Simulation summary

hexagonal Zr6MnInBi (P-6); r²SCAN; average DOS within approximately ±0.4 eV of the Fermi level: 1.013 states/eV per atom; alloy formation enthalpy from the P-62m parent compounds Zr6MnIn2 and Zr6MnBi2: 31.06 meV/atom
monoclinic ordered Zr0.5Ti0.5Se2 (P2/m), substitutional Na on the Ti site (Na_Ti), with 12.5% sodium; rVV10; average DOS within approximately ±0.4 eV of the Fermi level: 0.291 states/eV per atom
rhombohedral WSTe (R3m), two-dimensional (2D) nanosheet, 4 layers thick; MGGAC; harmonic average of the effective mass of holes over crystal directions: 0.616 m_e
tetragonal In2AlPAs2 (I-4m2); r²SCAN; unit-cell parameter a: 4.164 Å; c-axis lattice parameter: 17.69 Å
(001)-oriented orthorhombic K2TlBr3 surface (Immm), 13.9 Å thick layer; HSE06; computed minimum direct band gap: 4.492 eV
monoclinic Sr3LiIn2 (P2/m); MVS; average DOS within approximately ±0.4 eV of the Fermi level: 0.646 states/eV per atom
(11-20)-oriented trigonal MgPbSnSe3 surface (P3m1), 6.2 Å thick layer; mTASK; ionization energy: 4.35 eV
monoclinic Al4Ga3B3P8As2 (Cm); MACE-MPA-0 (machine-learned potential); formation enthalpy: -0.25 eV atom⁻¹